DFT results

| crystal | system | theory | remark | result |
|---|---|---|---|---|
| amorphous In-Ga-Zn oxide (In:Ga:Zn = 2:2:1) | In atom (bonded to 6 O at 2.05 to 2.47 Å), defect-free, quenched sample 8 | DFT-r2SCAN | such values missed their lab check, which had only other elements; a learned potential made the glass; the sign means little, as η is near 1 | ¹¹⁵In quadrupole coupling C_Q (eQV_zz/h) 217 MHz; EFG tensor asymmetry 0.90 |
| amorphous In-Ga mixed oxide with a molar In-to-Ga ratio of 3:1 | In atom (with a share of the trapped electrons; neighbours O at 2.09, 2.10, 2.13 and 2.37 Å; nearest metal In at 2.98 Å; 3.73 Å from the defect) at interstitial H (charge -1; as a hydroxyl; nearest metals In at 2.6 Å, In at 2.8 Å, In at 2.8 Å, In at 2.9 Å and Ga at 3.0 Å) | LAK on r²SCAN geometries | such values missed their lab check, which had only other elements; a learned potential made the glass; the structure isn't a minimum in HSE06; it may ionize in a larger cell; metals trap two of the electrons, and in HSE06 such forms are almost never as stable as charge +1; includes a lasting rearrangement of the glass | ¹¹⁵In quadrupole coupling C_Q (eQV_zz/h) 149 MHz; EFG tensor asymmetry 0.59 |
| amorphous In-Zn mixed oxide with a molar In-to-Zn ratio of 2:1 | In atom (bonded to 5 O at 2.08 to 2.27 Å), no defects, quench #2 | LAK on r²SCAN geometries | such values missed their lab check, which had only other elements; a learned potential made the glass | ¹¹⁵In quadrupole coupling C_Q (eQV_zz/h) 279 MHz |
| amorphous InGaZnO4 (cooled at 270 K/ps) | In atom (bonded to 5 O at 2.05 to 2.34 Å), defect-free, quenched sample 5 | LAK on r²SCAN geometries | such values missed their lab check, which had only other elements; a learned potential made the glass | ¹¹⁵In quadrupole coupling C_Q (eQV_zz/h) 154 MHz |
| amorphous In2O3 | In atom (bonded to 6 O; 3.46 Å from the defect) at interstitial H (charge +1; as a hydroxyl; nearest metals In at 2.6 Å, In at 2.6 Å, In at 2.6 Å, In at 3.1 Å and In at 3.5 Å) | DFT-r2SCAN | such values missed their lab check, which had only other elements; a learned potential made the glass | ¹¹⁵In quadrupole coupling C_Q (eQV_zz/h) -202 MHz; EFG tensor asymmetry 0.31 |
| amorphous In-Ga-Zn oxide (In:Ga:Zn = 1:1:4) | In atom (bonded to 6 O at 2.15 to 2.63 Å), defect-free, quenched sample 2 | HSE06 on r²SCAN geometries | such values missed their lab check, which had only other elements; a learned potential made the glass | ¹¹⁵In quadrupole coupling C_Q (eQV_zz/h) 60 MHz |
| amorphous oxide with a metal composition of In:Ga:Zn = 10:1:1 | In atom (bonded to 5 O; 2.09 Å from the defect) at an O vacancy (charge +2; the missing O was bonded to 4 In; nearest metals In at 2.1 Å, In at 2.3 Å, In at 2.7 Å, In at 2.9 Å and In at 3.2 Å) | DFT-r2SCAN | such values missed their lab check, which had only other elements; a learned potential made the glass | ¹¹⁵In quadrupole coupling C_Q (eQV_zz/h) 295 MHz; EFG tensor asymmetry 0.56 |
| amorphous In-Zn oxide (In:Zn = 5:1) | In atom (bonded to 5 O and 1 H; to 6 O without the defect; 2.03 Å from the defect) at interstitial H (charge -1; as H on metal; nearest metals In at 1.9 Å, In at 2.0 Å, In at 2.7 Å, In at 2.9 Å and In at 3.4 Å) | LAK on r²SCAN geometries | such values missed their lab check, which had only other elements; a learned potential made the glass; usually not the lowest form at this charge; includes a lasting rearrangement of the glass | ¹¹⁵In quadrupole coupling C_Q (eQV_zz/h) -162 MHz |